| Formula | Symmetry | System | Functional | Remark | γ_surf [J m-2] |
|---|---|---|---|---|---|
| HfNTi | Cmmm | (010) surface plane, 7.5 Å film | AM05 | doubtful: it includes the strain energy of another functional's geometry | 2.94 |